Calculated properties

With SCAN, we obtain for LaMnSi3 [#107] a volume of 17.9 Å^3/atom.
With r²SCAN+rVV10, we obtain for interstitial H in zinc-blende BP [F-43m] a change in total magnetic moment of the cell on adding one H atom of 0.99 μB.